Calculated properties

At the scalar-relativistic ωB97M-V level, the isolated neutral Al–Ge diatomic system (lowest-energy electronic solution found, classical scattering integral over the repulsive part of the pair potential, energy as E_CM) (remark: not checked against measurements) shows a momentum-transfer cross section (at 100 eV) of 3.10 Å², a momentum-transfer cross section (at 300 eV) of 1.80 Å², a momentum-transfer cross section (at 1000 eV) of 0.905 Å² and a momentum-transfer cross section (at 3000 eV) of 0.416 Å². According to scalar-relativistic r2SCAN, the isolated neutral Ge–Cs diatomic system (lowest-energy electronic solution found, classical scattering integral over the repulsive part of the pair potential, energy as E_CM) (remark: not checked against measurements) has a momentum-transfer cross section (at 100 eV) of 5.13 Å², a momentum-transfer cross section (at 300 eV) of 3.12 Å², a momentum-transfer cross section (at 1000 eV) of 1.71 Å² and a momentum-transfer cross section (at 3000 eV) of 0.897 Å². At the scalar-relativistic r2SCAN level, an isolated pair of neutral Cr and Re atoms (lowest electronic state found, classical scattering by the repulsive part of the potential, by centre-of-mass energy) (remark: not checked against measurements) shows a momentum-transfer cross section (at 100 eV) of 3.84 Å², a momentum-transfer cross section (at 300 eV) of 2.57 Å², a momentum-transfer cross section (at 1000 eV) of 1.52 Å² and a momentum-transfer cross section (at 3000 eV) of 0.835 Å². At the scalar-relativistic PBE0 level, the isolated neutral Rh–Ta diatomic system (lowest-energy electronic solution found, classical scattering integral over the repulsive part of the pair potential, energy as E_CM) (remark: not checked against measurements) shows a momentum-transfer cross section (at 100 eV) of 4.70 Å², a momentum-transfer cross section (at 300 eV) of 3.21 Å², a momentum-transfer cross section (at 1000 eV) of 1.93 Å² and a momentum-transfer cross section (at 3000 eV) of 1.09 Å².